CaYIn₂Te₄ (space group P2/m) was studied in r²SCAN+rVV10, where its elastic constant (C46) equals 11.5 GPa. Within r²SCAN, Lu₂WO₆ (space group C2/c) is found to have an electron mass (at 24° from c) of 3.3 m_e, an electron mass (at 23° from [101]) of 7.3 m_e and an electron mass (along b) of 16 m_e. Within r²SCAN, Ba₂ZnReO₆ (space group Fm3̄m) is found to have an electrons per atom (filled shells, Ba 5p) of 5.9, a band centre from the valence band top (filled shells, Ba 5p) of -12.58 eV, an electrons per atom (filled shells, Zn 3d) of 9.9, a band centre from the valence band top (filled shells, Zn 3d) of -6.69 eV, an electrons per atom (filled shells, Re 5d) of 4.0 and a band centre from the valence band top (filled shells, Re 5d) of -6.10 eV. Ba3Zn2Sn3 (space group Cmcm) was studied in r²SCAN, where its colour CIELAB (L*) equals 74, its colour CIELAB (a*) equals -1, its colour CIELAB (b*) equals 5 and its colour CIELAB (C*) equals 6. Within r²SCAN, In4Ga5Bi (space group Pmmn) is found to have a resistivity times mean free path along worst axis of 21.4 ×10⁻¹⁶ Ω m². Sc₆CuAg₅ (space group Immm) was studied in r²SCAN, where its resistivity times mean free path along worst axis equals 11.9 ×10⁻¹⁶ Ω m². TiTa(PO₄)₃ (space group R3c) was studied in r²SCAN, where its electrons per atom (filled shells, Ti 3d) equals 1.9, its band centre from the valence band top (filled shells, Ti 3d) equals -3.89 eV, its electrons per atom (filled shells, Ta 5d) equals 2.3, its band centre from the valence band top (filled shells, Ta 5d) equals -4.80 eV, its electrons per atom (filled shells, P 3p) equals 1.0 and its band centre from the valence band top (filled shells, P 3p) equals -5.26 eV. GaWMoO6 (space group Pc) was studied in r²SCAN+U, where its mean Bader basin volume (Ga) equals 7.0 Å³, its mean Bader basin volume (W) equals 9.8 Å³, its mean Bader basin volume (Mo) equals 10.5 Å³ and its mean Bader basin volume (O) equals 11.9 Å³. Ca₂LaAu₂ (space group Pmmn) was studied in r²SCAN, where its unscreened plasma energy of free electrons equals 2.85 eV, its least unscreened plasma energy over polarisations equals 2.05 eV, its lowest plasmon equals 10.86 eV, its plasmonic quality −ε1/ε2 at 633 nm equals 0.76, its sunlight absorbed by an opaque piece equals 38 % and its daylight through a 10 nm film equals 46 %. Within r²SCAN+rVV10, Tl5Se2Br (space group I4/mcm) is found to have an electron effective mass of 0.24 m_e. Within r²SCAN+U, CdScPuO₆ (space group P3̄1c) is found to have a formation energy of -2.5 eV/atom. Within r²SCAN, the 193Ir Mössbauer spectrum of Y₄Rh₂IrCu (space group P4/mmm) is found to have an isomer shift against Ir metal (Ir) of 1.85 mm/s. K₆AgF₁₂ (space group R3̄) was studied in r²SCAN, where its hole mass (in the ab plane) equals 26 m_e and its hole mass (along c) equals 45 m_e. La₄RuCu₃ (space group P4/mmm) was studied in r²SCAN, where its volume equals 24 Å³/atom. Within r²SCAN shifted to the HSE06 gap, Eu(SO₄)(OH) (space group P2₁/c) is found to have a refractive index at 589 nm (at 3° from c) of 1.85, a refractive index at 589 nm (nearly perpendicular to the bc plane) of 1.88 and a refractive index at 589 nm (along b) of 1.89. TlCd₂NpO₆ (space group R3) was studied in r²SCAN, where its calculated least direct gap with spin-orbit coupling equals 0.54 eV. Within r²SCAN, Ta3W5 (space group Im-3m) is found to have a formation energy of -0.1 eV/atom. Within r²SCAN+rVV10, Na₃AmI₆ (space group C2) is found to have a distance to the next valence band of its spin of 0.00 eV. BaGeSe₂ (space group C2/c) was studied in r²SCAN+rVV10, where its mean Bader charge (Ba) equals 1.45 e, its mean Bader charge (Ge) equals 0.67 e and its mean Bader charge (Se) equals -1.06 e. Ac₂AuP₂O (space group C2/m) was studied in HSE06, where its calculated least direct gap equals 0.51 eV, its calculated band gap with spin-orbit coupling equals 0.40 eV and its calculated least direct gap with spin-orbit coupling equals 0.54 eV. Within r²SCAN+rVV10, ordered Mg₀.₂Cd₀.₈Te (space group R3m) is found to have an electron density of states mass of 0.11 m_e, an effective density of conduction states at 300 K of 9.8e+17 per cm³, a distance to the next conduction band of 0.84 eV, a hole mass of 0.88 m_e, a hole density of states mass of 1.6 m_e and an effective density of valence states at 300 K of 5.1e+19 per cm³. Within r²SCAN, K₆Cu₂O₅ (space group C2/m) is found to have a magnetic moment of 0.0 μB/atom. Within r²SCAN, LaRhP (space group P213) is found to have a nearest neighbours (Rh–P) of 2.31 Å and a nearest neighbours (La–P) of 2.99 Å. Bi₂CmO₄At (space group P4/mmm) was studied in r²SCAN, where its electrons per atom (filled shells, Cm 5f) equals 7.1, its band centre from the valence band top (filled shells, Cm 5f) equals -1.22 eV, its electrons per atom (filled shells, O 2p) equals 4.9, its band centre from the valence band top (filled shells, O 2p) equals -3.27 eV, its electrons per atom (filled shells, At 6p) equals 5.4 and its band centre from the valence band top (filled shells, At 6p) equals -1.75 eV. LaYPdAu (space group F4̄3m) was studied in r²SCAN, where its absorption of a small sphere in water (400 to 700 nm) equals 23 μm²/μm³ and its absorption of a small sphere in water (700 to 1350 nm) equals 11 μm²/μm³. Within r²SCAN, SrRhIr (space group Imma) is found to have an elastic constant (C11) of 222 GPa, an elastic constant (C12) of 98.9 GPa, an elastic constant (C13) of 125 GPa, an elastic constant (C22) of 210 GPa, an elastic constant (C23) of 92.5 GPa and an elastic constant (C33) of 196 GPa. Within r²SCAN+rVV10, MgGeI₄ (space group C2/m) is found to have a mean Bader basin volume (Mg) of 6.6 Å³, a mean Bader basin volume (Ge) of 19.0 Å³ and a mean Bader basin volume (I) of 46.0 Å³. HfZrAl2 (space group P4/mmm) was studied in r²SCAN, where its volume equals 19 Å³/atom. ScCoIrB₂ (space group I4̄m2) was studied in r²SCAN, where its mean Bader basin volume (Sc) equals 9.6 Å³, its mean Bader basin volume (Co) equals 11.0 Å³, its mean Bader basin volume (Ir) equals 17.6 Å³ and its mean Bader basin volume (B) equals 9.0 Å³. Within r²SCAN+rVV10, Ba₂PtAuAs₂ (space group P6̄m2) is found to have a shear modulus of 34.2 GPa, a Young's modulus of 88.1 GPa, a Poisson ratio of 0.29, a density of 8.58 g/cm³, a hydrostatic bulk modulus of 66.9 GPa and a universal anisotropy index of 0.22. Within r²SCAN, La₃Ni₂Ga₄ (space group C2/m) is found to have a bulk modulus of 70 GPa. Within r²SCAN, YScInGa (space group F-43m) is found to have a reflectance (450 nm) of 57 %, a reflectance (550 nm) of 59 %, a reflectance (633 nm) of 58 % and a reflectance (650 nm) of 58 %.